Calculated properties

HSE06 hybrid DFT gives Mg on Si's site next to interstitial K in alpha-quartz SiO2 (P3221) (in its lowest form at each charge) (remark: depends on the cell's size; not checked against measurements) a pressure coefficient of the transition level's height above the valence band (0/-1) of 48 meV/GPa and a pressure coefficient of the transition level's depth below the conduction band (0/-1) of 57 meV/GPa.
HSE06 hybrid DFT predicts that a missing La atom complexed with a substitutional Si impurity at the Al site (v$_{\mathrm{La}}$–Si$_{\mathrm{Al}}$) in rhombohedral perovskite LaAlO$_{3}$ (energetically preferred configuration in each charge state) (remark: rough, as the host's stress is far from linear; its two charges lie on unlike sites or axes; not checked against measurements) has a pressure coefficient of the transition level's height above the valence band (-1/-2) of -3 meV/GPa and a pressure coefficient of the transition level's depth below the conduction band (-1/-2) of -6 meV/GPa.